Calculated properties

Q: What does rev-vdW-DF2 with HSE06 band edges give for silicon on the indium site in ZnInGaO4 [R3m] (atoms exchanged with reservoirs of the pure elements) (remark: not checked against measurements)?
A: The ΔHf (EF = E_VBM + Eg/2) is -3.02 eV and the ground-state defect charge for EF − EV = Eg/2 is 1 e.